ordered Sn0.375Ge0.625 (P-1)
functional: r²SCAN
density ρ: 5.48 g/cm³
signed distance to the hull of all other phases (positive above): 35 meV atom⁻¹
cohesive energy of the solid: 3.61 eV per atom
density of states at the Fermi energy: 0.01 per eV per atom

V2PdAu2 (Immm)
functional: r²SCAN
density ρ: 12.70 g/cm³
signed distance to the hull of all other phases (positive above): 44 meV atom⁻¹
cohesive energy of the solid: 4.23 eV per atom
density of states at the Fermi energy: 0.42 per eV per atom

Na3HfRuO6 (R-3c)
functional: r²SCAN
density ρ: 5.30 g/cm³
signed distance to the hull of all other phases (positive above): 130 meV atom⁻¹
cohesive energy of the solid: 5.06 eV per atom

Hf5Nb3 (Pmma)
functional: GGA-PBEsol
density ρ: 12.10 g/cm³
density of states at the Fermi energy: 0.97 per eV per atom